interstitial O near the interface of orthorhombic HfO2(100) on amorphous SiO2, 0.1 Å into the orthorhombic HfO2 from interface 1, bonded to 1 Hf + 1 O at charge +1, bonded to 1 Hf + 1 Si at charge -2 | TASK (remark: one site in one model; the same calculation in HSE06 missed its lab check) | ε(+1/0) − E_VBM (orthorhombic HfO2) 1.38 eV | ε(0/-2) − E_VBM (orthorhombic HfO2) 1.17 eV